Calculated properties

At the r2SCAN level, SnCuLu [P63mc, No. 186] shows an ε2 at 0.5 eV excluding the intraband (Drude) term of 2.7, an ε2 at 0.75 eV excluding the intraband (Drude) term of 1.3, an ε2 at 1 eV excluding the intraband (Drude) term of 14, an ε2 at 1.25 eV excluding the intraband (Drude) term of 17, an ε2 at 1.5 eV excluding the intraband (Drude) term of 13 and an ε2 at 2 eV excluding the intraband (Drude) term of 37.

According to r²SCAN+rVV10, PtIrLa4I2 [P2/m, No. 10] has an ε2 at 3 eV excluding the intraband (Drude) term of 6.1 and an ε2 at 5 eV excluding the intraband (Drude) term of 8.0.

According to r2SCAN, Ga4Pd3RhY2 [P-4m2, No. 115] has an ε2 at 0.5 eV excluding the intraband (Drude) term of 90, an ε2 at 0.75 eV excluding the intraband (Drude) term of 45, an ε2 at 1 eV excluding the intraband (Drude) term of 31, an ε2 at 1.25 eV excluding the intraband (Drude) term of 22, an ε2 at 1.5 eV excluding the intraband (Drude) term of 18 and an ε2 at 2 eV excluding the intraband (Drude) term of 11.

At the r2SCAN level, BiY5S4 [C2/m, No. 12] shows an ε2 at 0.5 eV excluding the intraband (Drude) term of 54, an ε2 at 0.75 eV excluding the intraband (Drude) term of 41, an ε2 at 1 eV excluding the intraband (Drude) term of 17, an ε2 at 1.25 eV excluding the intraband (Drude) term of 9.2, an ε2 at 1.5 eV excluding the intraband (Drude) term of 5.7 and an ε2 at 2 eV excluding the intraband (Drude) term of 3.9.